Calculated properties

| compound | symmetry | functional | remark | result |
|---|---|---|---|---|
| Bi5FeTi3O15 | Cm | r2SCAN+U | - | Ti–O nearest-neighbor distance 1.74 angstrom; Fe–O nearest-neighbor distance 1.91 angstrom; Bi–O nearest-neighbor distance 2.16 angstrom |
| hexagonal Ti5P3 | P6_3/mcm | r²SCAN | - | ε2 at 3 eV excluding the intraband (Drude) term 11; ε2 at 5 eV excluding the intraband (Drude) term 10 |
| orthorhombic La3Al2Ge2 | Immm | r²SCAN | metallic, and in good metals electrons carry most of the heat | Pugh's ductility index (B/G) 1.44; speed of sound (longitudinal) 4.79 km s⁻¹; transverse sound velocity 2.88 km s⁻¹; average sound velocity 3.18 km s⁻¹; Debye characteristic temperature 319 K; theoretical minimum κL 0.67 W/m·K |
| NaHSO4·H2O | Cc | r2SCAN+SOC | - | SOC-induced valence-band spin splitting 0.00 meV; spin-splitting energy ΔE (CB) 0.00 meV |